Computed values

Crystal & Symmetry & System & Functional & Remark & ΔEf [eV] \\
\hline
orthorhombic KNbO3 & - & neutral O vacancy defect (5-fold site), relative to the pure elements, supercell of 30 atoms & SevenNet-l3i5 (machine-learned potential) & - & 5.33 \\
hexagonal NaCuAs & P63/mmc, No. 194 & neutral As vacancy defect, relative to the pure elements, supercell of 24 atoms & DFT-r2SCAN & doubtful: it includes the strain energy of another functional's geometry & 1.73 \\
La2Ti2SiO9 & C2/m & neutral La vacancy (7-fold site), 28-atom cell, from the pure elements & DFT-PBEsol & - & 14.12 \\
orthorhombic Cd2Zn2SeTe3 & Pmm2, No. 25 & neutral Zn vacancy defect, relative to the pure elements, supercell of 32 atoms & DFT-PBE & - & 2.48 \\